Computed values

InN2Sc in Pna2_1 | r2SCAN meta-GGA | density: 5.22 g/cm³ | energy above competing phases: 150 meV/atom | cohesive energy: 4.99 eV/atom